{"compound": "one N atom replacing one O atom in amorphous Ga-Zn oxide (Ga:Zn atomic ratio 1:1)", "system": "at an O site originally bonded to Ga at 1.83 Å, Zn at 1.97 Å, Zn at 2.07 Å, Zn at 2.31 Å", "method": "HSE06 (relaxed in HSE06)", "remark": "a learned potential made the glass; not checked against measurements, and a related check on crystals missed; one site in one model", "donor level (0/+) below Ec [eV]": 1.44, "acceptor level (−/0) below Ec [eV]": 1.19, "transition level (−/+) above Ev [eV]": 1.55, "donor level (0/+) above Ev [eV]": 1.43, "acceptor level (−/0) above Ev [eV]": 1.68}
{"compound": "amorphous phase of InGaZnO₄ (270 K/ps quench)", "system": "In atom (bonded to 5 O; to 6 O without the defect; 2.58 Å from the defect) at an O vacancy holding one H (charge +1; as H on metal; the missing O was bonded to 2 In and 1 Ga; nearest metals Ga at 1.9 Å, In at 2.3 Å, In at 2.6 Å, Zn at 2.8 Å and In at 3.1 Å)", "method": "HSE06 on r2SCAN geometries", "remark": "such values missed their lab check, which had only other elements; a learned potential made the glass", "quadrupole coupling constant C_Q of ¹¹⁵In [MHz]": 292}
{"compound": "reaction acac* → CH3C(CH)O* + CH3CO* on Al/Rh-terminated RhAl(110)", "system": "acac: acetylacetonate", "method": "RPBE//rev-vdW-DF2", "activation barrier relative to the adsorbed reactant [eV]": 0.47}
{"compound": "Ti-doped polar orthorhombic HfO₂ (Pca2₁) with Ti on 6.25% of cation sites", "system": "stress-free, one quasi-random Hf30Ti2O64 cell, single domain, axis 1 the long one and 3 along the polarization as counted from fluorite", "method": "DFT (r2SCAN)", "remark": "not checked against measurements", "d33 [pm/V]": -1.9, "d31 [pm/V]": -7.3, "d32 [pm/V]": -2.1, "d15 [pm/V]": -6.3, "d24 [pm/V]": 6.1, "effective piezoelectric coefficient d33,f of a clamped film along c [pm/V]": -4.08}
{"compound": "Fe(acac)3 adsorbed on α-cristobalite SiO2(101) with 4.9 single silanols per nm²", "system": "coverage 0.61 per nm², intact", "method": "HSE06-D3//r2SCAN+rVV10", "remark": "the same calculation in r2SCAN+rVV10 missed its lab check", "ΔE_ads (negative means binding) [eV]": -1.54}
{"compound": "2,2,6,6-tetramethyl-3,5-heptanedione (enol) adsorbed on Si(100)-(2×1), with one OH and one H on each dimer, and every OH on the same side of the row", "system": "coverage 0.42 per nm², intact", "method": "r2SCAN+rVV10", "shortest donor-H-to-acceptor distance in O-H···O hydrogen bonds from the surface [Å]": 1.67, "largest-magnitude change in C-O bond length on adsorption (signed) [Å]": 0.014, "maximum adsorption-induced C–C bond length change [Å]": -0.012, "largest-magnitude change in O-H bond length on adsorption (signed) [Å]": -0.010}
{"compound": "gaseous RuFCl⁺", "system": "quartet, cation of: chlorofluororuthenium", "method": "ωB97M-V//ωB97X-D3(BJ)", "remark": "the doublet is spin-contaminated, so the true gap may differ much", "electronic spin-state splitting E_doublet − E_quartet [eV]": 0.47}
{"compound": "CH₃OH(ads) → CH₂OH(ads) + H(ads) on Si-terminated tetragonal MoSi₂(112)", "method": "RPBE//rev-vdW-DF2", "activation barrier relative to the adsorbed reactant [eV]": 1.68, "apparent activation energy relative to the gas-phase reactant [eV]": 1.48}